{"compound": "monoclinic Al2O3(100)/tetragonal MgSiAs2(100)", "method": "r²SCAN+rVV10", "work of separation [J/m²]": 0.630, "shortest distance across [Å]": 1.80, "interface dipole [eV]": -1.58}
{"compound": "hexagonal PtSn(10-10)/trigonal Ta2C(0001)", "method": "r²SCAN+rVV10", "work of separation [J/m²]": 3.27, "shortest distance across [Å]": 2.66, "contact potential [eV]": -0.509}
{"compound": "cubic Al(100)/tetragonal PbTiO3(210), coincidence cell 3", "method": "r²SCAN+rVV10", "remark": "this method failed a lab check: work of separation", "work of separation [J/m²]": 1.50}
{"compound": "rhombohedral InSe(0001) with a rhombohedral KHoS2(0001) overlayer", "method": "r²SCAN+rVV10 with HSE06 band edges", "remark": "4f levels left out", "valence offset (film less substrate) [eV]": 1.30, "conduction offset (film less substrate) [eV]": 3.36}